Calculations on PoO2 (Fm-3m) with r²SCAN yield an elastic constant (C11) of 358 GPa, an elastic constant (C12) of 98.1 GPa and an elastic constant (C44) of 61.4 GPa.
Calculations on LiTl3Sb2Se6 (C2/m) with r2SCAN+rVV10 yield a states at the Fermi level per eV per atom of its element (Tl 6s) of 0.22, a states at the Fermi level per eV per atom of its element (Tl 6p) of 0.083, a states at the Fermi level per eV per atom of its element (Sb 5s) of 0.23, a states at the Fermi level per eV per atom of its element (Sb 5p) of 0.086 and a states at the Fermi level per eV per atom of its element (Se 4p) of 0.49.